DFT results

With r2SCAN meta-GGA, we obtain for a (100) slab of Pd8Cu2In in C2/m (d_slab = 13.2 Å) a work function of 4.76 eV. With r2SCAN meta-GGA, we obtain for a (010)-oriented film of Hf5TaC6 (slab thickness ca. 15 Å, Miller indices {110} in the underlying cubic lattice, B substitution at the outermost C positions) a work function of 4.22 eV. With r2SCAN meta-GGA, we obtain for a (010) slab of NiCo2Se4 in C2/m (d_slab = 3.5 Å) a work function of 4.84 eV. Calculations on the (10-10) surface of RuCoCu in P-3m1 (4.5 Å film) with HSE12 (remark: doubtful: the run may have ended in a false, metastable or unconverged electronic or spin state) yield a work function of 4.28 eV.